At the r²SCAN+rVV10 level, SrBi2O4(100) on a Si(110) substrate shows a work of separation of 0.601 J/m2, a shortest nearest-neighbour distance across the interface of 1.65 angstrom and an interface dipole potential of -1.73 eV. At the r²SCAN+rVV10 level, P63/mmc TiSe(10-10) on R-3m KPrO2(10-14) (remark: this method failed a lab check: work of separation) shows a work of separation of 0.301 J/m2. At the r²SCAN+rVV10 level, Na(100) on a Pt2Si(112) substrate, fit 4 shows a work of separation of 1.98 J/m2, a shortest nearest-neighbour distance across the interface of 2.93 angstrom and a contact potential difference of -2.65 eV. At the r²SCAN+rVV10 level, Ni2B(101) on a hexagonal La(0001) substrate shows a work of separation of 3.65 J/m2, a shortest nearest-neighbour distance across the interface of 2.55 angstrom and a contact potential difference of 1.60 eV. According to r²SCAN+rVV10, P63/mmc Mg(0001) on Cmcm FeAl6(001) has a work of separation of 1.53 J/m2, a shortest nearest-neighbour distance across the interface of 2.62 angstrom and a contact potential difference of -0.602 eV. According to r²SCAN+rVV10, Ag(111) bonded to TiAl-terminated antiperovskite-type Ti3AlC(001) has a work of separation of 2.43 J/m2, an adhesion work (no more than twice the surface energy of the metal) of 2.43 J/m2, a Young's contact angle of 16.4 deg and an interfacial separation of 2.30 angstrom. According to r²SCAN+rVV10, MgSe(100) on a Cu2ZnSnS4(001) substrate, fit 2 has a work of separation of 0.893 J/m2 and a shortest nearest-neighbour distance across the interface of 2.43 angstrom. According to r²SCAN+rVV10, Zr(0001) on a Zr3O(0001) substrate has a work of separation of 4.07 J/m2, a shortest nearest-neighbour distance across the interface of 3.16 angstrom and a contact potential difference of -0.0177 eV.